Calculated properties

Crystal, Symmetry, Case, Theory, Remark, Result
ScCu3, I4/mmm, -, PBE, -, density of states within about 0.2 eV of the Fermi level 0.474 states/eV per atom; mean Fermi velocity 4.972 10⁵ m/s
Mg7Zn, P-6m2, -, r2SCAN, -, shear modulus (Hill average) 23.37 GPa; Young's modulus (Hill average) 59.23 GPa; energy of mixing from Mg and Zn in the P63/mmc structure 3.544 meV/atom; Poisson's ratio (Hill average) 0.267; longitudinal speed of sound in a polycrystal 5.647 km/s; transverse speed of sound in a polycrystal 3.183 km/s
TiVSi4, Amm2, -, PBEsol, -, density of states within about 0.4 eV of the Fermi level 0.502 states/eV per atom
Zr2Sn2S4Te3Se, -, sheet, WC, doubtful, work function 5.46 eV
CuZr2, -, "(001) film, around 11 angstroms thick, outermost zirconium swapped out for hafnium", PBEsol, -, density of states within about 0.2 eV of the Fermi level 1.337 states/eV per atom; spin polarisation near the Fermi level -1.02 %; largest spin moment on one atom 0.378 μB
MgZnCdO3, Cm, -, PBEsol, -, mean electron effective mass 0.15 m_e
chalcopyrite copper gallium diselenide, -, "Cl-on-Se substitution, with 12.5% chlorine", PBEsol, -, lattice constant a 5.576 Å; lattice constant c 11.27 Å; mean distance from the doped site to its 4 nearest neighbours 2.560 Å; change in volume per atom 1.995 %
Mo2Co2Ni, I4/mmm, -, LDA, -, density of states within about 0.2 eV of the Fermi level 1.222 states/eV per atom; spin polarisation near the Fermi level -46.86 %; largest spin moment on one atom 0.890 μB